DFT results

Q: What does r2SCAN give for Mo4GaGeC2 [P-6m2] (-3% uniaxial strain along [0001])?
A: The mean transverse strain is 1.260 %.

Q: What does PBEsol+SOC give for Mn₂Rh₃As [P-3m1]?
A: The density of states within about 0.2 eV of the Fermi level is 0.688 states/eV per atom, the largest spin moment on one atom is 3.692 μB and the largest orbital moment on one atom, in size is 0.023 μB.

Q: What does MACE-MPA-0 (machine-learned potential) give for SrAuAl [Pnma]?
A: The bulk modulus is 47 GPa.

Q: What does r2SCAN give for HfZrV₆Ge₄ [Amm2] (biaxial ε_∥ = +1.2%, (001) plane)?
A: The volume is 16 Å³/atom.